{"compound": "Na2CdSn", "space_group": "P6_3/mmc", "system": "r2SCAN-relaxed structure", "method": "PBEsol", "remark": "its Fermi surface is small, so slight doping could change this greatly", "product ρλ of resistivity and mean free path (constant mean free path, along a) [×10⁻¹⁶ Ω m²]": 113, "product ρλ of resistivity and mean free path (constant mean free path, along c) [×10⁻¹⁶ Ω m²]": 489, "product ρλ of resistivity and mean free path (constant mean free path, from the conductivity's mean over directions) [×10⁻¹⁶ Ω m²]": 151}
{"compound": "CoSn-type RhPb", "method": "r2SCAN", "remark": "not checked against measurements; the phonons aren't converged; the lattice has imaginary phonons at 295 K in one or more functionals", "product ρλ of resistivity and mean free path (constant mean free path, along a) [×10⁻¹⁶ Ω m²]": 49.4, "product ρλ of resistivity and mean free path (constant mean free path, along c) [×10⁻¹⁶ Ω m²]": 6.57, "product ρλ of resistivity and mean free path (constant mean free path, averaged over directions) [×10⁻¹⁶ Ω m²]": 15.6}
{"compound": "CaCu2Ge2", "space_group": "I4/mmm", "system": "r2SCAN-relaxed structure", "method": "PBEsol", "product ρλ of resistivity and mean free path (constant mean free path, along a) [×10⁻¹⁶ Ω m²]": 14.7, "product ρλ of resistivity and mean free path (constant mean free path, along c) [×10⁻¹⁶ Ω m²]": 9.30, "product ρλ of resistivity and mean free path (constant mean free path, from the conductivity's mean over directions) [×10⁻¹⁶ Ω m²]": 12.3}
{"compound": "Mg3Au", "space_group": "P-3c1", "system": "r2SCAN structure", "method": "LAK", "product ρλ of resistivity and mean free path (constant mean free path, along a) [×10⁻¹⁶ Ω m²]": 15.0, "product ρλ of resistivity and mean free path (constant mean free path, along c) [×10⁻¹⁶ Ω m²]": 19.9, "product ρλ of resistivity and mean free path (constant mean free path, from the conductivity's mean over directions) [×10⁻¹⁶ Ω m²]": 16.4}
{"compound": "HgIn", "space_group": "R-3m", "system": "r2SCAN-relaxed structure", "method": "HSE06", "product ρλ of resistivity and mean free path (constant mean free path, along a) [×10⁻¹⁶ Ω m²]": 8.58, "product ρλ of resistivity and mean free path (constant mean free path, along c) [×10⁻¹⁶ Ω m²]": 7.44, "product ρλ of resistivity and mean free path (constant mean free path, from the conductivity's mean over directions) [×10⁻¹⁶ Ω m²]": 8.17}
{"compound": "Cr3Si-type Nb3Si", "system": "r2SCAN-relaxed structure", "method": "PBEsol", "remark": "the lattice has imaginary phonons at 295 K in one or more functionals", "product ρλ of resistivity and mean free path (constant mean free path) [×10⁻¹⁶ Ω m²]": 9.20}
{"compound": "α′-Ag3In", "method": "LAK", "remark": "not checked against measurements", "product ρλ of resistivity and mean free path (constant mean free path) [×10⁻¹⁶ Ω m²]": 9.13}
{"compound": "MgNi3B2", "space_group": "P6_422", "system": "r2SCAN-relaxed structure", "method": "r2SCAN", "product ρλ of resistivity and mean free path (constant mean free path, along a) [×10⁻¹⁶ Ω m²]": 55.9, "product ρλ of resistivity and mean free path (constant mean free path, along c) [×10⁻¹⁶ Ω m²]": 27.5, "product ρλ of resistivity and mean free path (constant mean free path, from the conductivity's mean over directions) [×10⁻¹⁶ Ω m²]": 41.6}
{"compound": "SrHgPb", "space_group": "P63mc", "system": "r2SCAN structure", "method": "HSE06", "product ρλ of resistivity and mean free path (constant mean free path, along a) [×10⁻¹⁶ Ω m²]": 87.7, "product ρλ of resistivity and mean free path (constant mean free path, along c) [×10⁻¹⁶ Ω m²]": 109, "product ρλ of resistivity and mean free path (constant mean free path, from the conductivity's mean over directions) [×10⁻¹⁶ Ω m²]": 93.7}
{"compound": "Heusler ScPd2Sn", "space_group": "Fm-3m", "system": "r2SCAN structure", "method": "HSE06", "product ρλ of resistivity and mean free path (constant mean free path) [×10⁻¹⁶ Ω m²]": 13.7}
{"compound": "NaGe6As6", "space_group": "C2/m", "system": "crystal structure from r²SCAN, cell edges b, c, a in order of increasing length", "method": "HSE06", "product ρλ of resistivity and mean free path (constant mean free path, from the conductivity's mean over directions) [×10⁻¹⁶ Ω m²]": 36.7}
{"compound": "Hf2CuSi4", "space_group": "Cmcm", "system": "relaxed using the r2SCAN functional, c the shortest axis and b the longest", "method": "PBEsol", "product ρλ of resistivity and mean free path (constant mean free path, along a) [×10⁻¹⁶ Ω m²]": 16.3, "product ρλ of resistivity and mean free path (constant mean free path, along b) [×10⁻¹⁶ Ω m²]": 51.9, "product ρλ of resistivity and mean free path (constant mean free path, along c) [×10⁻¹⁶ Ω m²]": 20.4, "product ρλ of resistivity and mean free path (constant mean free path, from the conductivity's mean over directions) [×10⁻¹⁶ Ω m²]": 23.1}
{"compound": "LiSr2Ge3", "space_group": "Pnnm", "system": "relaxed using the r2SCAN functional, c the shortest axis and b the longest", "method": "HSE06", "product ρλ of resistivity and mean free path (constant mean free path, along a) [×10⁻¹⁶ Ω m²]": 81.7, "product ρλ of resistivity and mean free path (constant mean free path, along b) [×10⁻¹⁶ Ω m²]": 1230, "product ρλ of resistivity and mean free path (constant mean free path, along c) [×10⁻¹⁶ Ω m²]": 20.4, "product ρλ of resistivity and mean free path (constant mean free path, from the conductivity's mean over directions) [×10⁻¹⁶ Ω m²]": 48.4}
{"compound": "BaAu2Sn2", "space_group": "P4/nmm", "system": "r2SCAN-relaxed structure", "method": "PBEsol", "product ρλ of resistivity and mean free path (constant mean free path, along a) [×10⁻¹⁶ Ω m²]": 12.8, "product ρλ of resistivity and mean free path (constant mean free path, along c) [×10⁻¹⁶ Ω m²]": 31.5, "product ρλ of resistivity and mean free path (constant mean free path, from the conductivity's mean over directions) [×10⁻¹⁶ Ω m²]": 15.9}
{"compound": "LaRuGe", "space_group": "P4/nmm", "system": "r2SCAN-relaxed structure", "method": "PBEsol", "product ρλ of resistivity and mean free path (constant mean free path, along a) [×10⁻¹⁶ Ω m²]": 17.8, "product ρλ of resistivity and mean free path (constant mean free path, along c) [×10⁻¹⁶ Ω m²]": 13.2, "product ρλ of resistivity and mean free path (constant mean free path, from the conductivity's mean over directions) [×10⁻¹⁶ Ω m²]": 15.9}
{"compound": "CaPtGe", "space_group": "Pnma", "system": "r2SCAN-optimized geometry with lattice parameters b < a < c", "method": "PBEsol", "product ρλ of resistivity and mean free path (constant mean free path, along a) [×10⁻¹⁶ Ω m²]": 23.8, "product ρλ of resistivity and mean free path (constant mean free path, along b) [×10⁻¹⁶ Ω m²]": 14.0, "product ρλ of resistivity and mean free path (constant mean free path, along c) [×10⁻¹⁶ Ω m²]": 17.0, "product ρλ of resistivity and mean free path (constant mean free path, from the conductivity's mean over directions) [×10⁻¹⁶ Ω m²]": 17.4}